hexagonal barium aluminate (space group P6322) by HSE -> cell length a 5.208 Å, c-axis lattice parameter 8.885 Å, mass density 4.062 g/cm^3, mean nearest-neighbour distance 1.909 Å, d_min(Ba–first shell) 2.889 Å, first-shell Ba bond distance (max.) 3.007 Å [experiment: a = 5.22, c = 8.78 Å (H2_8); BaAl2O4 (P63): density = 3.99 g/cm³]
CoCu2 (space group P-3m1) by PET-OMat-S (machine-learned potential) -> volume 11.5 Å^3/atom
monoclinic Ra4S3O (space group C2/m) by GGA-PBEsol -> formation energy per atom -1.97 eV per atom
rutile VO2 (space group P42/mnm), on the lattice of CrO2 by HSE -> maximum spin magnetic moment on a single atom 0.888 Bohr magnetons
monoclinic ordered Mg0.5Cd0.25Zn0.25S (space group Cm) by GGA-PBEsol -> direction-averaged hole mass m_h (harmonic mean) 0.655 m0, Voigt–Reuss–Hill shear modulus 20.19 GPa, Young's modulus (Voigt–Reuss–Hill average) 54.68 GPa, ω_max(Γ) of the simulation cell 357.7 cm⁻¹, Hill-averaged Poisson ratio 0.354, longitudinal acoustic velocity (polycrystalline average) 5.194 km s⁻¹
trigonal CaScAu2Ga2 (space group P-3m1) by AM05 -> density of states N(E) averaged over approximately E_F ± 0.2 eV 0.413 states/eV per atom
cubic ordered Sr0.75Ca0.25Cl2 (space group Pm-3m) by mBEEF -> calculated E_g 5.94 eV
orthorhombic NbGaPd2 (space group F222) by r²SCAN -> density of states N(E) averaged over approximately E_F ± 0.4 eV 0.483 states/eV per atom, ω_max(Γ) of the simulation cell 232.3 cm⁻¹